We ran GGA-PBEsol on Sc4Se3STe2 [C2] (+2% biaxial strain in the (010) plane) and found that its theoretical minimum direct band gap is 0.753 eV. When Na3IF2 [P-3m1] is calculated with SOGGA11, the hole effective mass (harmonic mean over directions) is 0.580 m₀, the modulus of rigidity (Hill average) is 12.59 GPa, the aggregate Young's modulus Y (VRH) is 31.70 GPa, the stiffness matrix element C11 is 37.98 GPa and the stiffness matrix element C12 is 13.89 GPa. When SnO2 [Pnma] is calculated with r²SCAN, the E_form is -1.70 eV per atom. Experimentally, SnO2 (tetragonal, P42/mnm) has a formation enthalpy of -581 kJ/mol (293 K). We ran GGA-PBEsol on Sn4SiGe3 [Cm] (+1% [001] uniaxial strain) (remark: without LO-TO splitting) and found that its ω_max(Γ) is 349 cm^-1. When NbCo2Cu [P4/mmm] is calculated with HSE06 (remark: doubtful: a missing or small moment may come from starting with too little spin, or none), the stiffness matrix element C33 is 348.2 GPa and the stiffness matrix element C44 is 133.5 GPa. When MoPt3Cu2 [P4/mmm] is calculated with GGA-PBEsol, the intrinsic resistivity at 300 K is 11.8 μΩ·cm. When CaSe (calcium selenide) [R3m] (lattice parameters set to SrSe values) is calculated with r²SCAN, the mean NN distance is 3.131 Å and the mean Ca-site bond distance (CN = 6) is 3.152 Å. We ran HSE06 on KCaBr3 (potassium calcium bromide) [Cmcm] (under biaxial strain of -2.25% in the (001) plane) and found that its theoretical bandgap energy is 5.71 eV.